DFT results

Crystal; Method; z(B) − z(top atoms of clean surface) [Å]; B displacement from the ideal lattice site [Å]; B–Al nearest-neighbour distance [Å]; B–Sc nearest-neighbour distance [Å]; q_Bader(B) [e]; Maximum atomic displacement d_max in the host [Å]
one B atom filling a single Al vacancy 4.9 Å beneath the Al/Sc-terminated (111) facet of Al3Sc; rev-vdW-DF2; -5.22; 0.51; 2.50; 2.64; -1.72; 0.28